Calculated properties

Formula & Case & Theory & Remark & C 1s binding energy (referenced to the vacuum level of the adsorbate-free surface, calibrated to one measured line) [eV] \\
\hline
F-terminated amorphous Al2O3 (7.2 F nm⁻²) & C atom (bonded to 3 H and Si; C-Si 1.87 Å) of intact adsorbed SiMe2(NMe2)2, adsorbed at an areal density of 0.90/nm² & HSE06 ΔSCF on r2SCAN+rVV10 geometries & its lab check passed, but had no case like this; one small patch, and a learned potential made the glass; the surface is metastable, as it has a lower form & 291.79 \\
amorphous SiO2 with 4.1 OH groups/nm² & C atom (in a molecule with no bond to the surface; bonded to 3 H and Si; one of 3 alike) of intact adsorbed SiMe3F, adsorbed at an areal density of 0.69/nm² & r2SCAN ΔSCF on r2SCAN+rVV10 geometries & its lab check passed, but had no case like this; one small patch, and a learned potential made the glass; the surface is metastable, as it has a lower form & 289.33 \\